Calculated properties

| compound | symmetry | system | functional | remark | result |
|---|---|---|---|---|---|
| AgThCuS3 | Cmcm | keeping the KThCuS3 lattice | r2SCAN+D4+SOC | - | electron effective mass m* 1.12 m₀ |
| NiCu | I41/amd | - | PBE | - | ρλ product along [001] 12.76 10⁻¹⁶ Ω m² |
| Pb2ZrTiO6 (PZT 50/50) | P4mm | - | PBE+U | - | electron effective mass m* 0.32 m₀ |
| Pb4S2SeTe | Pmm2 | - | rev-vdW-DF2 | - | maximum first-shell bond length around tellurium 3.110 angstrom |
| MgO2 (magnesium peroxide) | Fm-3m | - | PET-OMat-S (machine-learned potential) | - | volume 11 Å³ per atom |
| MoSiC2 | P3m1 | (0001)-plane biaxial strain: +2.4% | PBE | - | volume 12 Å³ per atom |
| TaTi2C2Si | P-6m2 | - | LAK | doubtful: it includes the strain energy of another functional's geometry | formation energy from the elements -0.8 eV/atom |
| CoPt3GeSi3 | Pm | biaxially strained by +2% in the (010) plane, cell otherwise fixed | vdW-DF-cx | - | density of electronic states g(E) within roughly 0.2 eV on either side of the Fermi level 0.306 states/eV per atom; strain energy per atom 13.77 meV/atom; average in-plane stress (tensile positive) 7.288 GPa |
| Mn6IrPtN2 | P4/mmm | - | HSE06 | doubtful | magnetic moment per atom 1.7 Bohr magnetons per atom |
| CaRuO3 (calcium ruthenium trioxide) | Pm-3m | keeping the SrRuO3 lattice | PBEsol | - | Fermi-level density of states 0.466 states/eV per atom; near-EF spin polarization 2.65 %; maximum local spin moment 0.987 μB |
| GaS (gallium(II) sulfide) | Fm-3m | - | PET-MAD-S 1.6 (machine-learned potential) | doubtful: it includes the strain energy of another functional's geometry | relative energy vs. the R-3m polymorph 333.1 meV/atom |
| C36 NbCo2 | - | [1-100] axis strained uniaxially by +1.6% | r2SCAN | - | density of electronic states g(E) within roughly 0.4 eV on either side of the Fermi level 1.432 states/eV per atom; strain energy per atom 3.037 meV/atom; stress along the uniaxial loading direction (positive for tension) 5.091 GPa |
| VPtSe4 | P2/m | - | PBE+D3(BJ) | - | density of electronic states g(E) within roughly 0.2 eV on either side of the Fermi level 0.500 states/eV per atom; near-EF spin polarization 59.70 %; maximum local spin moment 1.339 μB |
| Ge4PbC3 | P3m1 | - | PET-OMAD-S (machine-learned potential) | - | single-crystal elastic constant C44 50.01 GPa |
| half-Heusler ScPtSb | F-43m | - | SevenNet-0 (machine-learned potential) | - | volume 22 Å³ per atom |
| Pt3NiGeSi3 | Pm | under 16 GPa pressure | PBE | - | density of electronic states g(E) within roughly 0.2 eV on either side of the Fermi level 0.244 states/eV per atom |